Computed values

* rutile-based superlattice of TiO2 and HfO2 layered parallel to the (100) plane, 3 and 1 cation planes in turn, stress-free, space group P2, the ideal rutile cell's axes: GGA-PBEsol (remark: not checked against measurements; the cell is polar, so this may be a frozen ferroelectric's response; undoped rutile TiO2 comes out much too soft) P_ion (formal charges) 22.2 μC cm⁻²